Simulation summary

DD-r²SCAN predicts that Ti incorporated on the Si sublattice paired with a Si antisite on the N site (Ti_Si–Si_N) in beta-trisilicon tetranitride (most stable configuration of each charge state) (remark: not checked against measurements) has a V_rel (q = +1, EF = VBM) of 17.8 Å^3, a V_rel (q = +1, EF = CBM) of 20.1 Å^3, a change in formation energy per unit tensile biaxial strain in the (001) plane for charge state +1 with the Fermi level at the valence band maximum of -638 meV/%, a dE_f/dε for uniaxial stress ∥ [100] (ε > 0 in tension, q = +1, EF = E_VBM, min. over orientations) of -326 meV/% and a maximum strain derivative of the defect formation energy over orientations, uniaxial tension along [100], charge state +1, Fermi level at the VBM of -84 meV/%. DD-r²SCAN predicts that As on Si's site next to Ti on Si's site in 4H-SiC [P63mc] (in its lowest form at each charge) (remark: the pair may not be bound; not checked against measurements) has a V_rel (q = +1, EF = VBM) of 7.1 Å^3, a V_rel (q = +1, EF = CBM) of 7.6 Å^3, a change in formation energy per unit tensile biaxial strain in the (001) plane for charge state +1 with the Fermi level at the valence band maximum of -258 meV/%, a dE_f/dε for uniaxial stress ∥ [100] (ε > 0 in tension, q = +1, EF = E_VBM, min. over orientations) of -104 meV/% and a maximum strain derivative of the defect formation energy over orientations, uniaxial tension along [100], charge state +1, Fermi level at the VBM of -103 meV/%. DD-r²SCAN predicts that Zr incorporated on the Hf sublattice paired with S incorporated on the O sublattice (Zr_Hf–S_O) in baddeleyite-type hafnium(IV) oxide (most stable configuration of each charge state) (remark: not checked against measurements) has a V_rel (q = -1, EF = VBM) of 7.1 Å^3 and a V_rel (q = -1, EF = CBM) of 5.9 Å^3. DFT-PBEsol predicts that interstitial Ge in CaF2 [Fm-3m] (in the lowest form on its migration path) (remark: not checked against measurements) has a V_rel (q = 0) of 34.1 Å^3. DFT (r2SCAN) predicts that the vacancy paired with a substitutional Cr atom (v_Ag–Cr_Ag) in 3C-metallic silver (at the energy minimum of the migration path) (remark: a rival form or path lies close; the same calculation in PBEsol missed its lab check) has an Ω_rel of -6.3 Å^3. DFT (r2SCAN) predicts that Y incorporated on the Hf sublattice paired with N incorporated on the O sublattice (Y_Hf–N_O) in ordered Hf0.5Zr0.5O2 [Pc] (ordered phase of the alloy, minimum-energy defect configuration at each q) (remark: not checked against measurements) has a V_rel (q = +3, EF = VBM) of 14.8 Å^3 and a V_rel (q = +3, EF = CBM) of 21.0 Å^3. DFT (r2SCAN) gives N at an interstitial site (N_i) in WSi2 (tungsten silicide) [I4/mmm] (lowest-energy site, N coordinated by 2 Si and 2 W) (remark: rough, from a coarse k-mesh) an Ω_rel of 10.5 Å^3. DFT (r2SCAN) gives He at an interstitial site (He_i) in VSi2 (vanadium disilicide) [P6_222] (another low-lying configuration, helium surrounded by 2 vanadium and 2 silicon atoms, 1.50 Å from the nearest silicon position in the pristine host) (remark: rough, from a coarse k-mesh) an Ω_rel of 8.5 Å^3. DD-r²SCAN predicts that F on N's site next to Zn on Ga's site in wurtzite GaN [P63mc] (in its lowest form at each charge) (remark: not checked against measurements) has a V_rel (q = +1, EF = VBM) of 6.1 Å^3, a V_rel (q = +1, EF = CBM) of 12.2 Å^3, a change in formation energy per unit tensile biaxial strain in the (001) plane for charge state +1 with the Fermi level at the valence band maximum of -155 meV/% and a linear coefficient of E_f(ε) for uniaxial stress in the [100] direction, ε > 0 in tension, charge state +1, εF at the VBM of -52 meV/%. DFT (r2SCAN) gives Br at an interstitial site (Br_i) in alpha-quartz germanium(IV) oxide [P3_121] (at the energy minimum of the migration path) (remark: not checked against measurements) a V_rel (q = +1, EF = VBM) of 27.3 Å^3 and a V_rel (q = +1, EF = CBM) of 33.9 Å^3. DFT (r2SCAN) predicts that Cl at an interstitial site (Cl_i) in CoSi (cobalt monosilicide) [P2_13] (most favorable site, Cl coordination: 2 Co + 2 Si, host Si off-lattice) (remark: rough, from a coarse k-mesh) has an Ω_rel of 24.3 Å^3. hybrid DFT (HSE06) predicts that N incorporated on the O sublattice paired with N incorporated on the O sublattice (N_O–N_O) in α-quartz silicon(IV) oxide (most stable configuration of each charge state) (remark: depends on the cell's size; not checked against measurements) has a V_rel (q = +1, EF = VBM) of -39.8 Å^3 and a V_rel (q = +1, EF = CBM) of -23.0 Å^3. DFT (r2SCAN) predicts that I at an interstitial site (I_i) in NiSi (nickel monosilicide) [Pnma] (I replaces Si, displaced Si sits on a Ni site, displaced Ni goes off-lattice (lowest-energy site), 5 Ni/3 Si neighbours) (remark: rough, from a coarse k-mesh) has an Ω_rel of 32.2 Å^3. DFT (r2SCAN) gives Zn on Si's site next to Zn on Si's site in diamond cubic Si [Fd-3m] (in its lowest form at each charge) a V_rel (q = -1, EF = VBM) of 4.9 Å^3, a V_rel (q = -1, EF = CBM) of 7.7 Å^3, a minimum dE_f/dε over defect orientations for biaxial tensile strain in the (001) plane, q = -1, EF at the VBM of -62 meV/%, an upper bound over defect orientations of the formation energy change per unit tensile biaxial strain in the (001) plane, charge -1, Fermi level at VBM of -25 meV/%, a dE_f/dε for uniaxial stress ∥ [110] (ε > 0 in tension, q = -1, EF = E_VBM, min. over orientations) of -97 meV/% and a maximum strain derivative of the defect formation energy over orientations, uniaxial tension along [110], charge state -1, Fermi level at the VBM of 39 meV/%. DFT-PBEsol gives Li on Ta's site in rock-salt TaC [Fm-3m] (remark: not checked against measurements) an Ω_rel of -1.9 Å^3, a dE_f/dε for biaxial strain in the (001) plane, tension positive of 68 meV/% and a strain derivative of the defect formation energy under uniaxial tension along [100] of 29 meV/%. DD-r²SCAN predicts that Si incorporated on the Al sublattice paired with Li incorporated on the Al sublattice (Si_Al–Li_Al) in 2H-aluminium nitride (most stable configuration of each charge state) (remark: the spin is unsure; not checked against measurements) has a V_rel (q = +1, EF = VBM) of 1.0 Å^3, a V_rel (q = +1, EF = CBM) of 8.0 Å^3, a change in formation energy per unit tensile biaxial strain in the (001) plane for charge state +1 with the Fermi level at the valence band maximum of 51 meV/%, a dE_f/dε for uniaxial stress ∥ [100] (ε > 0 in tension, q = +1, EF = E_VBM, min. over orientations) of 7 meV/% and a maximum strain derivative of the defect formation energy over orientations, uniaxial tension along [100], charge state +1, Fermi level at the VBM of 41 meV/%. hybrid DFT (HSE06) gives Ga incorporated on the Zr sublattice paired with Al incorporated on the Zr sublattice (Ga_Zr–Al_Zr) in monoclinic zirconium(IV) oxide (most stable configuration of each charge state) (remark: not checked against measurements) a V_rel (q = -2, EF = VBM) of -5.1 Å^3, a V_rel (q = -2, EF = CBM) of -3.9 Å^3, a change in formation energy per unit tensile biaxial strain in the (001) plane for charge state -2 with the Fermi level at the valence band maximum of 169 meV/% and a linear coefficient of E_f(ε) for uniaxial stress in the [100] direction, ε > 0 in tension, charge state -2, εF at the VBM of -19 meV/%. hybrid DFT (HSE06) predicts that Ti at an interstitial site (Ti_i) in cubic yttrium sesquioxide (at the energy minimum of the migration path) (remark: not checked against measurements) has a V_rel (q = +2, EF = VBM) of 9.1 Å^3 and a V_rel (q = +2, EF = CBM) of 18.4 Å^3. DFT (r2SCAN) gives N at an interstitial site (N_i) in MoP (molybdenum monophosphide) [P-6m2] (ground-state configuration, 1 P and 3 Mo around N, matrix P forced out of lattice positions) (remark: rough, from a coarse k-mesh) an Ω_rel of 12.4 Å^3. DD-r²SCAN gives Y incorporated on the Zr sublattice paired with P incorporated on the Si sublattice (Y_Zr–P_Si) in zircon (ZrSiO4) (most stable configuration of each charge state) (remark: not checked against measurements) a V_rel (q = 0) of 6.1 Å^3, a strain derivative of the formation energy in charge state 0 under tensile biaxial strain in the (001) plane of -171 meV/% and a formation energy change per unit tensile strain under [100] uniaxial stress, defect charge 0 of -81 meV/%. hybrid DFT (HSE06) predicts that a missing O atom paired with Cl incorporated on the O sublattice (v_O–Cl_O) in rhombohedral perovskite lanthanum aluminium oxide (at the energy minimum of the migration path) (remark: rough, as the host's stress is far from linear; the pair may not be bound; a rival form or path lies close; not checked against measurements) has a V_rel (q = +3, EF = VBM) of 16.6 Å^3 and a V_rel (q = +3, EF = CBM) of 12.2 Å^3. hybrid DFT (HSE06) gives Na incorporated on the Zn sublattice paired with Na incorporated on the Zn sublattice (Na_Zn–Na_Zn) in zincite (zinc monoxide) (most stable configuration of each charge state) (remark: not checked against measurements) a V_rel (q = -1, EF = VBM) of 12.0 Å^3, a V_rel (q = -1, EF = CBM) of 9.4 Å^3, a change in formation energy per unit tensile biaxial strain in the (001) plane for charge state -1 with the Fermi level at the valence band maximum of -144 meV/% and a linear coefficient of E_f(ε) for uniaxial stress in the [100] direction, ε > 0 in tension, charge state -1, εF at the VBM of -41 meV/%. DFT (r2SCAN) gives N incorporated on the O sublattice paired with Cl incorporated on the O sublattice (N_O–Cl_O) in sapphire (aluminum(III) oxide) (most stable configuration of each charge state) (remark: not checked against measurements) a V_rel (q = +2, EF = VBM) of 14.8 Å^3, a V_rel (q = +2, EF = CBM) of 30.7 Å^3, a change in formation energy per unit tensile biaxial strain in the (001) plane for charge state +2 with the Fermi level at the valence band maximum of -249 meV/%, a dE_f/dε for uniaxial stress ∥ [100] (ε > 0 in tension, q = +2, EF = E_VBM, min. over orientations) of -113 meV/% and a maximum strain derivative of the defect formation energy over orientations, uniaxial tension along [100], charge state +2, Fermi level at the VBM of -57 meV/%. DD-r²SCAN gives Li on Ga's site next to Si on Ga's site in beta-Ga2O3 [C2/m] (in its lowest form at each charge) (remark: not checked against measurements) a V_rel (q = +1, EF = VBM) of -2.2 Å^3 and a V_rel (q = +1, EF = CBM) of 5.0 Å^3.